Simulation summary

orthorhombic Sr<sub>2</sub>Th<sub>4</sub>H<sub>13</sub> (Pmmm)
functional: derived from the RPA on the volume (on r²SCAN's orbitals)
density calculated in the random-phase approximation: 7.47 g cm⁻³